{"formula": "monoclinic C7H8N4S", "sg": "P21", "case": "2 GPa", "xc": "TM", "direction-averaged hole mass mh (harmonic mean) [m₀]": 2.598}
{"formula": "rhombohedral magnesium cyanamide", "sg": "R-3m", "case": "under uniaxial strain of -1% in the [0001] direction", "xc": "PBEsol", "direction-averaged hole mass mh (harmonic mean) [m₀]": 1.170, "E_strain [meV atom⁻¹]": 1.160, "uniaxial stress (tension positive) [GPa]": -3.399}
{"formula": "LiCa2AgCl6", "sg": "R3", "case": "+2% biaxial strain in the (0001) plane", "xc": "PBEsol", "remark": "doubtful", "direction-averaged hole mass mh (harmonic mean) [m₀]": 3.278}
{"formula": "monoclinic Al2GaIn3PSb5", "sg": "Cm", "case": "lattice parameters set to In3GaAl2As5P values", "xc": "PBEsol", "remark": "doubtful: this method may have relaxed the cell to another structure than the given one", "direction-averaged hole mass mh (harmonic mean) [m₀]": 0.223, "median ħω of optical transitions [eV]": 3.415}
{"formula": "monoclinic Li6N8NbPb4Ta", "sg": "C2", "xc": "rMGGAC", "direction-averaged hole mass mh (harmonic mean) [m₀]": 0.815}
{"formula": "tetragonal Ag2LiSbSe4", "sg": "P-42m", "xc": "AM05", "direction-averaged hole mass mh (harmonic mean) [m₀]": 0.899, "isotropic shear modulus μ (Hill approximation) [GPa]": 4.22, "modulus of elasticity (Hill average) [GPa]": 11.18, "single-crystal elastic constant C11 [GPa]": 16.78, "single-crystal elastic constant C12 [GPa]": 11.41}
{"formula": "orthorhombic F4MgPb", "sg": "Cmcm", "xc": "MS-B86bl", "remark": "doubtful", "direction-averaged hole mass mh (harmonic mean) [m₀]": 1.756}
{"formula": "AgCN", "sg": "R3m", "case": "+1% biaxial strain in the (11-20) plane", "xc": "rev-vdW-DF2", "direction-averaged hole mass mh (harmonic mean) [m₀]": 1.524, "E_strain [meV atom⁻¹]": 2.208, "mean in-plane stress σ∥ (positive = tensile) [GPa]": 1.950}
{"formula": "trigonal Fe2MgO9Sr3", "sg": "P-3m1", "case": "-3% biaxial strain parallel to (0001)", "xc": "r2SCAN", "direction-averaged hole mass mh (harmonic mean) [m₀]": 1.219, "largest local spin magnetic moment μ_spin [μB]": 2.426, "E_strain [meV atom⁻¹]": 23.34, "mean in-plane stress σ∥ (positive = tensile) [GPa]": -11.28}
{"formula": "hexagonal Hf2N2Se", "sg": "P63/mmc", "case": "-1.6% biaxial strain parallel to (0001)", "xc": "PBEsol", "direction-averaged hole mass mh (harmonic mean) [m₀]": 0.383, "E_strain [meV atom⁻¹]": 9.296, "mean in-plane stress σ∥ (positive = tensile) [GPa]": -6.252}
{"formula": "ZnAl4As4S", "sg": "R3m", "case": "-2.4% biaxial strain in the (0001) plane", "xc": "PBEsol", "direction-averaged hole mass mh (harmonic mean) [m₀]": 0.303, "E_strain [meV atom⁻¹]": 12.87, "mean in-plane stress σ∥ (positive = tensile) [GPa]": -3.994}
{"formula": "tetragonal Bi4CsK2RbSr4", "sg": "I4mm", "case": "ε_biax = +1.6% in the (001) plane, all other strains zero", "xc": "r2SCAN", "direction-averaged hole mass mh (harmonic mean) [m₀]": 0.842, "median ħω of optical transitions [eV]": 3.254, "E_strain [meV atom⁻¹]": 2.179, "mean in-plane stress σ∥ (positive = tensile) [GPa]": 0.485}
{"formula": "trigonal CdLi2STe", "sg": "P3m1", "xc": "WC", "direction-averaged hole mass mh (harmonic mean) [m₀]": 0.343}
{"formula": "monoclinic AgBaBiTe3", "sg": "P21/m", "xc": "PBEsol", "direction-averaged hole mass mh (harmonic mean) [m₀]": 0.881}
{"formula": "rhombohedral BiCl6Li2Rb", "sg": "R-3", "xc": "PBEsol", "remark": "doubtful", "direction-averaged hole mass mh (harmonic mean) [m₀]": 3.125}
{"formula": "trigonal mercury selenide", "sg": "P3221", "expt.": "HgSe (zinc blende, F-43m): hole mass 0.78 m_e (single value)", "xc": "LDA", "direction-averaged hole mass mh (harmonic mean) [m₀]": 7.662}